DFT results

Formula	Space group	System	Functional	Remark	Surface energy [J/m²]
intermetallic Hf3TaRu4(111) surface	P4/mmm	-	r²SCAN	-	2.48
Zr2Ni2Ag	P4/mbm	(001) surface, no spin	r²SCAN	-	1.96
Hf2Rh3Cd	P-3m1	(10-13) surface	r²SCAN	-	1.73
scandium titanium oxide Sc3TiO	Pm-3m	(100) face	r2SCAN+rVV10	-	1.42
LiRhGa2	Fm-3m	(331) surface	r²SCAN	-	1.03
strontium vanadium oxide SrV2O6	Pnma	(001) face	r²SCAN	-	0.54
intermetallic W2CuAl5(100) surface	P4/mmm	-	r²SCAN	-	2.24
Ba2SiSe2S2(10-2) surface	P21/m	-	r²SCAN	-	0.38
K2ZnGeTe4(301) surface	I-42m	-	r2SCAN+rVV10	-	0.40
Sr3CuGe2	Pnma	(101) surface	r2SCAN+rVV10	-	0.58
Cu2Au6Ga	P42/mnm	(201) surface	r²SCAN	perhaps lowered by a distortion	0.94
Mg4Te3S	Pmn21	(010) surface	r2SCAN+rVV10	-	0.47
intermetallic NaTlBi4(100) surface	Cmcm	-	r2SCAN+rVV10	perhaps lowered by a distortion	0.42
intermetallic ErPt7(111) surface	Fm-3m	-	r²SCAN	-	1.55
intermetallic Cr4Re(100) surface	I4/m	-	r²SCAN	-	2.88
intermetallic Li4PdSn(10-10) surface	P3m1	-	r²SCAN	-	0.57